Calculated properties

| Compound | Space group | Case | Method | Remark | Result |
|---|---|---|---|---|---|
| Sc6Si | Cmcm, #63 | - | DFT (r2SCAN) | - | ΔE_f -0.2 eV per atom |
| KTiCd5 | P3m1, #156 | - | DFT (r2SCAN) | - | ρ 6.35 g/cm³; E_compound − E_competing phases 69 meV/atom; cohesive energy (E_coh) 1.60 eV per atom; electronic density of states at the Fermi level N(E_F) 0.48 per eV per atom |
| Nb6Si | C2/m, #12 | - | DFT (r2SCAN) | - | ρ 7.92 g/cm³; E_compound − E_competing phases 38 meV/atom; cohesive energy (E_coh) 6.42 eV per atom; electronic density of states at the Fermi level N(E_F) 0.85 per eV per atom |
| Zr2FeZn | Fm-3m, #225 | - | DFT (PBEsol) | - | bulk modulus 132 GPa |
| K2Na4PI3 | P-3m1, #164 | - | hybrid DFT (HSE06) | - | calculated smallest direct gap 1.07 eV |
| As2Te3 (arsenic(III) telluride) | Ia-3, #206 | (211)-oriented surface | r2SCAN+D4 | - | E_surf 0.3 J/m2 |
| MnIr2O5 | C2/m, #12 | - | r2SCAN+U | the magnetic order is undecided | magnetic moment 0.4 μ_B/atom |
| MgZr(SO4)3 | R3c | - | diffusion Monte Carlo on cohesion (with LDA's fixed nodes, against r2SCAN) | - | change in cohesive energy on going from DFT to diffusion QMC -0.10 eV per atom |
| Y2Mo2O7 | Fd-3m, #227 | - | DFT (r2SCAN) | - | bulk modulus 200 GPa |
| Co2AlSi2 | P-3m1, #164 | double counting: fixed, bands: r2scan, kelvin: 600 | r2SCAN+DMFT at 600 K with a fixed double counting | - | smaller of the magnetic-ion shares of the valence and conduction band edge states in DMFT, taken as 0 when no gap exists or a wide band sets it 0.00 % |
| Cs3SiSe3 | C2/m | (110) surface | DFT (r2SCAN) | - | E_surf 0.2 J/m2 |
| Fe3Rh4In | I4/mmm, #139 | - | DFT (r2SCAN) | - | magnetic moment 1.7 μ_B/atom |